Simulation summary

[r²SCAN] amorphous InGaZnO4, O atom (bonded to 1 In, 1 Ga and 1 Zn; 3.27 Å from the defect) at interstitial H (charge +1; as a hydroxyl; nearest metals In at 2.4 Å, In at 2.7 Å, Zn at 2.8 Å, Ga at 2.8 Å and In at 2.9 Å) (remark: such values missed their lab check; a learned potential made the glass; the sign means little, as η is near 1): oxygen-17 quadrupolar coupling C_Q = -3.49 MHz, EFG asymmetry parameter η = 0.94